DFT results

Within rVV10, fluorite-type SiO$_2$ is found to have an energy difference ΔE with respect to the P41212 phase of 1208 meV atom⁻¹.